DFT results

## CuPdHf6 (C2/m), Cd substitutional on Cu, sublattice concentration 1/4
DFT (r2SCAN) results
substitutional energy: 0.40 eV

## majindeite (Mo3Mg2O8), Si substitutional on Mg (4-fold site), sublattice concentration 1/4
DFT (r2SCAN) results
remark: doubtful: this method may have relaxed the cell to another structure than the given one
substitutional energy: 1.00 eV